Task: estimate the SevenNet-l3i5 (machine-learned potential) result for cesium dibromoiodide (P6$_{3}$/mmc, #194).
Answer: second-order elastic constant C$_{11}$ 5.94 GPa, second-order elastic constant C$_{12}$ 3.77 GPa, second-order elastic constant C$_{13}$ 4.87 GPa, second-order elastic constant C$_{33}$ 9.44 GPa and second-order elastic constant C$_{44}$ 0.21 GPa